compound & symmetry & functional & bulk modulus K [GPa] \\
\hline
AsGa2In3P4 & R3m & PET-MAD-S 1.6 (machine-learned potential) & 66 \\
ZrNb3C2N2 & P4/mmm & DFT-PBEsol & 306 \\